DFT results

At the rev-vdW-DF2 level, the reaction 1/2 [IrCl3]2(g) + 3/2 SiH(CH3)3(g) → Ir(s) + 3/2 SiCl(CH3)3(g) + 3/2 HCl(g) (remark: this method missed its lab check, putting depositions too far uphill) shows an electronic reaction energy of -3.45 eV, a reaction free energy with each gas at 1 bar (200 °C) of -4.04 eV, a reaction free energy with each gas at 1 bar (300 °C) of -4.16 eV and a reaction free energy with each gas at 1 bar (400 °C) of -4.27 eV.

At the r2SCAN + T-matrix and Boltzmann transport level, Fe in an interstitial position in 4H-SiC (4H polytype, neutral charge state, 2 unpaired electrons, defect concentration 1 × 10²⁰ cm⁻³, directionally averaged) (remark: this method missed its lab check; leaves out scattering by the defect's spin or reorientation; rough, as an atom is too loosely held to be harmonic) shows a reduction of the lattice thermal conductivity at 300 K of 66 % and an added thermal resistivity at 300 K of 4.5 m K/kW.

At the RPBE + Boltzmann transport level, D023 Al3Zr (I4/mmm) (D023 structure) (remark: the same calculation in r2SCAN missed its lab check) shows a phonon-limited resistivity at 373 K (along a) of 11.9 μΩ cm, a phonon-limited resistivity at 373 K (along c) of 24.3 μΩ cm and a phonon-limited resistivity at 373 K (averaged over directions) of 14.4 μΩ cm.

According to LAK on r2SCAN geometries, an O atom (neighbours Zn at 1.98 Å (which has 4 O), Zn at 2.07 Å (5 O), Zn at 2.08 Å (4 O), In at 2.22 Å (5 O); H at 2.21 Å; 2.21 Å from the defect) at interstitial H (charge 0; as H on metal; nearest metals Zn at 1.7 Å, Zn at 2.0 Å, Zn at 2.2 Å, Zn at 2.7 Å and Zn at 2.8 Å) in amorphous indium zinc oxide with an atomic In:Zn ratio of 1:3 (remark: a learned potential made the glass; the structure isn't a minimum in HSE06; this form is never the stable one in HSE06) has a net s spin on the atom (in its PAW sphere) of 0.008 electrons and a net p spin on the atom (in its PAW sphere) of 0.157 electrons.

According to rev-vdW-DF2, the reaction Ir(Me-amd)(CO)2* → Ir(Me-amd)(CO)* + CO* on Al/Ir-terminated IrAl(110) (Me-amd: N,N'-dimethylacetamidinate) (remark: this method missed its lab check) has an activation barrier from the adsorbed reactant of 0.40 eV and an energy of the transition state relative to the gas-phase reactant of -2.64 eV.

According to transition-state theory on optB88-vdW//r2SCAN+rVV10, the reaction C4H10O3P* + H2O → BuPO3H2 + OH* at a full inhibitor layer of butylphosphonic acid (bound by BuPO3H2 → PC4H10O3* + ½ H2; 5.7 per nm²) on clean Ru(0001) (1.57 nm² surface unit cell, gas-phase pressure of 10 Pa) (remark: r2SCAN+rVV10 missed its lab check on layers' densities and losses; a higher saddle may lie on the way; a lower path may exist; includes a rearrangement of the surface; other bonds change too) has a log10 of the net rate per site in s⁻¹, ignoring competing reactions (150 °C) of -14.1, a log10 of the net rate per site in s⁻¹, ignoring competing reactions (250 °C) of -11.4, a log10 of the net rate per site in s⁻¹, ignoring competing reactions (350 °C) of -9.5 and a log10 of the net rate per site in s⁻¹, ignoring competing reactions (450 °C) of -8.2.

At the LAK on r2SCAN geometries level, an In atom (bonded to 6 O at 2.08 to 2.45 Å) in low-density amorphous InGaZnO<sub>4</sub> (5.53 g/cm³) (defect-free quenched configuration #2) (remark: such values missed their lab check, which had only other elements; a learned potential made the glass) shows a quadrupole coupling C_Q of ¹¹⁵In of 246 MHz.

At the ωB97M-V//r2SCAN+rVV10 level, the reaction NH2* + FC6H4NH2 → C6H5FN* + NH3 on amorphous Si3N4 with 4.3 NH2 and 4.3 NH per nm² (1.16 nm² cell) (remark: r2SCAN+rVV10 missed its lab check on barriers; its edge-sharing tetrahedra may be unusually reactive; one patch of a glass that a learned potential made; the adsorbed and transition states count from slightly different forms of the surface; the slab has a lower form) shows an activation barrier (from the adsorbed state) of 1.92 eV.

According to CCSD(T)//ωB97X-D3(BJ), the gas-phase electron-impact dissociative ionization CoF<sub>2</sub>(NH<sub>2</sub>) + e⁻ → F⁺ + CoF(NH<sub>2</sub>) + 2e⁻ (remark: not checked against measurements) has a thermochemical threshold energy at 0 K of 20.87 eV.

At the one-shot HSE06 on r2SCAN+rVV10 orbitals and geometries level, an isolated slab with 6 metal-atom layers built from bulk ferroelectric Pca21 Hf<sub>0.5</sub>Zr<sub>0.5</sub>O<sub>2</sub> in the (100) orientation (polar c axis, alternating Hf and Zr planes, under -3% biaxial strain, clean surfaces) (remark: this method missed its lab check; the k-mesh can miss a band edge) shows an ionisation energy (from the bulk band edge, polarization's positive face) of 8.71 eV and an ionisation energy (from the bulk band edge, polarization's negative face) of 8.90 eV.

According to ωB97M-V/SMD//B3LYP-D4, Si–N bond cleavage by HF together with H<sub>3</sub>O⁺ in the silicon nitride cluster model Si(NHSiH<sub>3</sub>)<sub>2</sub>F-NHSiH<sub>3</sub> in aqueous solution (3 additional explicit water molecules, 1 M preassociated etchant, associative pathway) (remark: this method missed its lab check; the change with temperature is unreliable; ωB97M-V's Si-N barriers are far below those from measured etch rates) has a Gibbs energy barrier at 80 °C (largest rise from the reactants or any minimum reached first) of 39.7 kJ/mol and a log10 of the Eyring rate per bond in s⁻¹ (80 °C, 1 mol/L of preassociated etchant) of 7.0.

According to r2SCAN+rVV10, Fe_5/graphene (lowest-energy structure found, unreacted with the surface) (remark: this method missed its lab check) has a binding energy per atom against isolated adatoms (positive if bound) of 1.77 eV, an energy to detach one atom as an isolated adatom of 2.69 eV, an energy per atom relative to the bulk metal of 2.46 eV, a binding energy per atom against free atoms (positive if bound) of 2.42 eV and an energy to split into adsorbed clusters of 3 and 2 atoms of 3.55 eV.

At the transition-state theory on optB88-vdW//r2SCAN+rVV10 (no better than guessing on published processes) level, the initial uptake of bis(ethylcyclopentadienyl)ruthenium after the inhibitor acetylacetone (enol) (100 Pa; a full layer wherever it stays) on pristine Ru(0001) against hydroxylated m-ZrO<sub>2</sub>(-111) carrying 4.5 μ-OH per nm² (p<sub>precursor</sub> = 10 Pa) (remark: r2SCAN+rVV10 missed its lab check on sticking probabilities; first steps on ideal surfaces, not a film's selectivity; this approach missed its lab check on selectivity; uptake on Ru(0001) is rough; uptake on ZrO2 may be too low) shows a log10 of the uptake rate on Ru(0001) over that on ZrO2 (150 °C) of 57.7, a log10 of the uptake rate on Ru(0001) over that on ZrO2 (250 °C) of 46.7 and a log10 of the uptake rate on Ru(0001) over that on ZrO2 (350 °C) of 39.3.

At the r2SCAN+rVV10 level, the etch step (*Ge)(*GeH)2GeF + HF(g) → (*Ge)(*GeH)GeF2 + *GeH2 (HF breaking the Ge-Ge chain bond) on Ge(110) surface with each topmost Ge atom bonded to one H atom (1.36 nm² surface cell) shows a length of the new Ge-F bond in the product of 1.76 Å and a length of the new Ge-H bond in the product of 1.53 Å.

According to PBEsol on r2SCAN+rVV10 geometries, the 8-formula-unit anatase TiO<sub>2</sub> supercell with 1 Ce substituted for Ti (stress-free, space group Cmm2, the ideal anatase cell's axes a ≤ b) (remark: not checked against measurements; functionals give different space groups) has a mean Born effective charge of O along a of -3.23 e, a mean Born effective charge of O along b of -3.12 e and a mean Born effective charge of O along c of -2.77 e.

At the ωB97M-V//ωB97X-D3(BJ) level, gaseous SiHF3 (name: trifluorosilane) (remark: not checked against measurements; the ion is at best metastable) shows an anion vertical detachment energy of 1.72 eV.